Calculated properties

formula & system & method & remark & defect charge q stable over the whole SnO bandgap [e] \\
\hline
interstitial H near the interface of amorphous Al2O3 on SnO(001) & 4.9 Å into the amorphous Al2O3 from interface 2, bonded to 1 O at charge +1, bonded to 2 Al at charge -1 & r2SCAN+rVV10 & one site in one model; shallow levels aren't counted & 1 \\